Task: estimate the ωB97X-D3(BJ) result for the gas-phase oxidative addition MoCp2 + N2H4 → Mo(NH2)2Cp2.
Answer: interatomic distance across the former N–N bond in the product 2.56 Å, MBO(N···N) in the product, broken bond 0.00, length of the newly formed Mo–N bond in the product 2.07 Å, Mayer bond order (MBO) of the newly formed Mo–N bond in the product 1.00 and Hirshfeld charge on Mo in the product 0.58 e